{"formula": "otherwise H-covered Si(001)-2×1, with its top two layers of Ge", "case": "reaction Cl* + H* → HCl(g) (recombinative desorption) at neighbouring atoms of two dimers in one row (Ge-Cl and Ge-H), 2.36 nm² supercell", "xc": "transition-state theory on rev-vdW-DF2//r2SCAN+rVV10", "remark": "r2SCAN+rVV10 missed its lab check on barriers; the products lie above the transition state; the saddle may be that of another motion", "log10 of the rate constant in s⁻¹ at 400 °C": 1.8, "log10 of the rate constant in s⁻¹ at 600 °C": 4.7, "log10 of the rate constant in s⁻¹ at 800 °C": 6.6, "log10 of the rate constant in s⁻¹ at 1000 °C": 7.9}
{"formula": "amorphous Al2O3 with 7.2 OH per nm²", "case": "reaction O-H* + WCl5 → O-WCl4* + HCl at a full inhibitor layer of aniline (bound by aniline + OH* → C6H6N* + H2O; 4.5 per nm²), less one molecule per cell,, 1.11 nm² cell", "xc": "HSE06-D3(BJ)//r2SCAN+rVV10", "remark": "not checked against measurements; a surface atom is drawn up, over an unknown barrier; one patch of a glass that a learned potential made; the slab has a lower form", "final-state energy with products adsorbed, relative to reactants at infinite separation [eV]": 0.21, "reaction energy including product desorption, relative to the separated reactants [eV]": 0.46}
{"formula": "amorphous InGaZnO4 (cooled at 270 K/ps)", "case": "In atom (with a share of the trapped electrons; neighbours O at 2.17, 2.24, 2.25 and 2.55 Å; nearest metal In at 2.86 Å; 0.99 Å from the defect) at an O vacancy (charge 0; the missing O was bonded to 2 In and 1 Ga; nearest metals In at 1.0 Å, In at 2.2 Å, Ga at 2.9 Å, Ga at 3.4 Å and Zn at 3.7 Å)", "xc": "r2SCAN", "remark": "not checked against measurements; a learned potential made the glass; the structure isn't a minimum in HSE06; with the core hole its sign may differ", "initial-state In 1s binding energy relative to the average for indium in the defect-free film [eV]": 0.42, "In 1s binding energy shift in the initial-state approximation, relative to the same atom without the defect [eV]": 0.09}
{"formula": "clean CoSi₂(111) surface with Si–Co–Si trilayer termination", "case": "C atom (in C2H5; bonded to 2 H and C, and to Si of the surface) of reacted GaEt3 (split into C4H10Ga (on Co and Si) and C2H5 (on Si)), adsorbed at an areal density of 0.91/nm²", "xc": "RPBE ΔSCF on r2SCAN+rVV10 geometries", "remark": "its lab check passed, but had no case like this; other products may be lower", "binding energy E_b of the carbon 1s level with respect to the Fermi energy after calibration to one experimental line [eV]": 283.37}
{"formula": "the reaction cyclo[C(CH2CH3)(SiH)CHCHCHCH]* → (EtCp)* + SiH* on Si-terminated IrSi(011) (axes b < a < c)", "xc": "RPBE//rev-vdW-DF2", "remark": "no saddle, as the path falls straight to the products", "energy barrier of the proposed pathway from the adsorbed reactant [eV]": 0.38}
{"formula": "initially bare Cu(111), after adsorbing 13.7 H per nm²", "case": "reaction 1/2 H2(g) → H(surface), 0.66 nm² cell", "xc": "RPBE//r2SCAN+rVV10", "remark": "r2SCAN+rVV10 missed its lab check", "mean differential reaction energy over the range from zero to this coverage [eV]": -0.03, "incremental reaction energy, averaged from 9.1 per nm² up to this coverage [eV]": 0.04}
{"formula": "gaseous CH2FCHF", "case": "name: 1,2-difluoroethyl radical", "xc": "CCSD(T)//ωB97X-D3(BJ)", "remark": "not checked against measurements", "IE_v [eV]": 9.48, "EA_vert [eV]": 0.28, "AEA (anion consists of loosely bound fragments) [eV]": 2.20, "VDE of the anion (dissociated into weakly bound fragments) [eV]": 4.25}
{"formula": "bare Ir(111)", "case": "ordered monolayer of the phosphonic acid C8H19O3P (R-PO(OH)2 → RPO3H* + ½ H2, R = octyl), 4.49 molecules per nm², 2 per cell", "xc": "r2SCAN+rVV10 on rev-vdW-DF2 geometries", "remark": "not checked against measurements; a thicker slab probably binds a little more strongly", "grafting energy per molecule from the vapour onto the ungrafted surface (favourable when negative) [eV]": -2.08}
{"formula": "Heusler Zn₂AuAg", "xc": "TASK", "remark": "not checked against measurements", "resistivity–mean free path product, constant-λ approximation [×10⁻¹⁶ Ω m²]": 8.59}
{"formula": "the gas-phase ion-pair formation e⁻ + CH2FCHF2 → CHF2CHF⁺ + H⁻ + e⁻", "case": "parent molecule: 1,1,2-trifluoroethane", "xc": "B2GP-PLYP-D3(BJ)//ωB97X-D3(BJ)", "remark": "not checked against measurements", "thermochemical threshold at 0 K [eV]": 12.97}
{"formula": "clean W(110) surface", "case": "reaction MoCl5 → MoCl4* + Cl* at a full inhibitor layer of trimethoxy(propyl)silane (bound by Si(nPr)(OMe)3 → SiC5H13O2* + CH2O* + ½ H2; 2.0 per nm²), 10 Pa gas pressure, 1.48 nm² cell", "xc": "transition-state theory on optB88-vdW//r2SCAN+rVV10", "remark": "not checked against measurements; an unconfirmed saddle; the product can fall back, so it assumes a further step that takes 1 s; the reference layer relaxed to a lower form; with estimated vibrations", "log₁₀ of the net reaction rate per surface site (s⁻¹) at 250 °C, side reactions ignored": -5.7, "log₁₀ of the net reaction rate per surface site (s⁻¹) at 400 °C, side reactions ignored": -4.2, "log₁₀ of the net reaction rate per surface site (s⁻¹) at 550 °C, side reactions ignored": -3.5}
{"formula": "gaseous OMCTS", "case": "name: octamethylcyclotetrasiloxane", "xc": "binary-encounter-Bethe (BEB) theory on Hartree-Fock orbitals with an ωB97M-V threshold", "peak total electron-impact ionisation cross-section [Å²]": 38.4}
{"formula": "gaseous Mo(NtBu)(NMe2)2", "case": "name: (tert-butylimido)bis(dimethylamido)molybdenum", "xc": "ωB97M-V//ωB97X-D3(BJ)", "remark": "a ground state's spin is unsure", "ΔE for cation relaxation from the neutral equilibrium structure [eV]": -0.05}
{"formula": "the gas-phase reaction PPhCl2 → PCl2 + Ph", "xc": "a collision-limit estimate on r2SCAN-D4//PBE0-D3(BJ)", "remark": "not checked against measurements", "log10 of the upper-bound first-order rate constant (s⁻¹) in the high-pressure limit at 200 °C": -14.1, "log10 of the upper-bound first-order rate constant (s⁻¹) in the high-pressure limit at 300 °C": -8.3, "log10 of the upper-bound first-order rate constant (s⁻¹) in the high-pressure limit at 400 °C": -4.2}
{"formula": "wz-Al₀.₇₅Sc₀.₂₅N with a cation-site Y concentration of 8.33%", "case": "(0001) film, -1% epitaxial strain, one Al₃₂Sc₁₂Y₄N₄₈ SQS supercell", "xc": "PBEsol", "remark": "not checked against measurements", "piezoelectrically stiffened longitudinal sound velocity along the c axis [km s⁻¹]": 8.52}
{"formula": "gas-phase dissociative electron attachment e⁻ + GeMe3(tBu) → GeMe2(tBu)⁻ + CH3", "xc": "B2GP-PLYP-D3(BJ)//ωB97X-D3(BJ)", "remark": "not checked against measurements", "thermochemical threshold at 0 K [eV]": 2.12}
{"formula": "ZnCl₂(s)", "sg": "Pna21", "case": "etch reaction ZnCl2(s) + THF(g) → ZnCl2(THF)(g)", "xc": "rev-vdW-DF2//r2SCAN+rVV10", "remark": "only r2SCAN+rVV10 has a lab check's verdict", "overall ΔE per removed atom [eV]": 0.61}
{"formula": "the gas-phase dissociation MgH2⁻ → MgH + H⁻", "xc": "ωB97M-V//ωB97X-D3(BJ)", "remark": "not checked against measurements; the ion is at best metastable", "energy change on dissociation at 0 K [eV]": 2.27}
{"formula": "CH₂CC on Al-terminated θ-CuAl₂(001)", "xc": "rev-vdW-DF2", "remark": "the surface itself rearranges", "q_Bader(ads) [e]": -2.56, "ΔΦ upon adsorption (1 adsorbate per 1.46 nm²) [eV]": 0.14, "largest harmonic frequency of the adsorbed species [cm-1]": 2999}
{"formula": "vapor-phase elimination of atomic Cl from SnCl₃(NCO) to give SnCl₂(NCO)", "xc": "PBE0-D3(BJ)//ωB97X-D3(BJ)", "remark": "not checked against measurements", "bond dissociation energy at 0 K [eV]": 3.51}
{"formula": "solid Pd(C8H11O2)2 (C8H11O2 has SMILES CC(=O)C1=C([O-])CCCC1)", "case": "molecular crystal, space group Pbca, 4 formula units per primitive cell", "xc": "rev-vdW-DF2", "dens. [g cm⁻³]": 1.743, "shortest cell axis length [Å]": 6.611, "second-shortest cell length [Å]": 14.007, "largest lattice constant [Å]": 15.833}
{"formula": "gaseous SOI2", "case": "name: diiodooxosulfur", "xc": "ωB97M-V without VV10//ωB97X-D3(BJ)", "permanent dipole moment (PDM) [D]": 1.64}
{"formula": "the gas-phase dissociation Ir(CO)(N2)⁺ → Ir(N2)⁺ + CO", "xc": "ωB97M-V//ωB97X-D3(BJ)", "remark": "not checked against measurements; unsure, as CCSD(T) disagrees", "energy change on dissociation at 0 K [eV]": 2.63}
{"formula": "3C-SiC", "sg": "F4̄3m", "case": "W on the Si site", "xc": "DD-RSH-CAM", "remark": "spin-orbit coupling matters here, and is left out; less sure for a partly filled d or f shell", "ε(+1/+2) − E_v [eV]": 1.21, "E_c − ε(+1/+2) [eV]": 1.23, "ε(0/+1) − E_v [eV]": 1.84, "E_c − ε(0/+1) [eV]": 0.61, "observed": "SiC (4H, P63mc): defect level below the conduction band 1.45 eV (for W, deep donor (+/0), approximate optical photoionization threshold, photo-induced absorption threshold)"}
{"formula": "aqueous equilibrium [Ni(H2O)6]²⁺ + P2O7⁴⁻ ⇌ [Ni(P2O7)(H2O)4]²⁻ + 2 H2O", "case": "ligand, in any protonation state: pyrophosphate", "xc": "PBE0-D3(BJ)/SMD//B3LYP-D4 with 12 explicit outer waters", "remark": "the same calculation in ωB97M-V/SMD missed its lab check; the method's mean absolute error on like measurements is 2.2 log units", "log10 K_assoc at T = 25 °C": 15.0}
{"formula": "an isolated pair of neutral Co and Hg atoms", "case": "lowest electronic state found, relative to the separate atoms", "xc": "scalar-relativistic Hartree-Fock", "remark": "not checked against measurements", "interaction energy at a separation of 1.4 Å [eV]": 37.02, "interaction energy at a separation of 1.5 Å [eV]": 25.45, "interaction energy at a separation of 1.6 Å [eV]": 17.51, "interaction energy at a separation of 1.8 Å [eV]": 8.578, "interaction energy at a separation of 2 Å [eV]": 4.450, "interaction energy at a separation of 2.2 Å [eV]": 2.361}
{"formula": "bare RuAl(110)", "case": "surface Al atom (bonded to 6 Ru and 4 Al, and to C of the adsorbate; level with the adsorbate-free surface's top heavy atom) beside intact adsorbed CH3, coverage 1.00 per nm²", "xc": "PBEsol ΔSCF on r2SCAN+rVV10 geometries", "remark": "its lab check passed, but had no case like this", "ΔBE(Al 2p3/2) vs. the substrate peak [eV]": 0.50}
{"formula": "amorphous Al2SiO5", "case": "one Ar atom, at one cell's bottleneck, in a ring of 3 Al, 3 Si and 6 O atoms, centred 1.62 Å from the nearest atom of the undisturbed glass, closest contact Ar to O 2.43 Å, at the transition state", "xc": "r2SCAN+rVV10", "remark": "a learned potential made the glass; bonds of the glass change", "QTAIM charge of Ar [e]": -0.04, "greatest distance moved by any atom of the glass [Å]": 0.84, "E_strain (glass) [eV]": 1.07, "residual E_strain (gas removed) [eV]": 0.17}
{"formula": "SiBr₂Cl₂/Mo₅Si₃(110) (Si-terminated)", "xc": "rev-vdW-DF2", "Cl–Si bond distance in the adsorbate [Å]": 2.04, "Si–Br bond distance in the adsorbate [Å]": 2.21}
{"formula": "adsorbate-free Si(001)-(2×1)", "case": "reaction GeH2(g) → GeH2* (addition to dangling bonds; the Ge atom bridges the two sites) at neighbouring atoms of two dimers in one row (bare Si and bare Si), 2.36 nm² supercell", "xc": "transition-state theory on HSE06-D3(BJ)//r2SCAN+rVV10", "remark": "r2SCAN+rVV10 missed its lab check on barriers; a barrierless path may exist; a lower path may exist; a state with two lone dangling bonds may have a lower, spin-polarized form", "log10 of the rate coefficient in s⁻¹ for crossing the barrier out of the adsorbed state at 400 °C": 5.5, "log10 of the rate coefficient in s⁻¹ for crossing the barrier out of the adsorbed state at 600 °C": 7.2, "log10 of the rate coefficient in s⁻¹ for crossing the barrier out of the adsorbed state at 800 °C": 8.3, "log10 of the rate coefficient in s⁻¹ for crossing the barrier out of the adsorbed state at 1000 °C": 9.0}
{"formula": "otherwise hydrogen-terminated Ge(110) surface", "case": "reaction SiH3Cl(g) → SiH3* + Cl* (dissociative adsorption) at two bonded surface atoms (bare Ge and bare Ge), 1.36 nm² supercell", "xc": "r2SCAN+rVV10", "difference in zero-point energy between the transition state and the adsorbed state [eV]": -0.01, "change in the transition-state energy on including ZPE, versus separated reactants [eV]": 0.01, "zero-point vibrational energy (ZPVE) correction to the adsorption energy of the reactant before it reacts [eV]": 0.02, "zero-point correction to ΔE_rxn, from the separated reactants to the product [eV]": 0.02}
{"formula": "bare Mo(110)", "case": "reaction Mo(PhEt)2 → C16H19Mo* + H* (by C-H scission; Mo(PhEt)2 = bis(ethylbenzene)molybdenum) at a full inhibitor layer of (dimethylamino)trimethylsilane (bound by SiMe3(NMe2) → SiC5H14N* + ½ H2; 2.0 per nm²), less one molecule per cell,, 1.54 nm² cell, gas at 10 Pa", "xc": "transition-state theory on r2SCAN+rVV10", "remark": "not checked against measurements; a structure isn't fully relaxed; assumes that the H is carried off; with estimated vibrations", "log₁₀ of the net reaction rate per surface site (s⁻¹) at 150 °C, side reactions ignored": 4.2, "log₁₀ of the net reaction rate per surface site (s⁻¹) at 250 °C, side reactions ignored": 4.1, "log₁₀ of the net reaction rate per surface site (s⁻¹) at 350 °C, side reactions ignored": 4.1}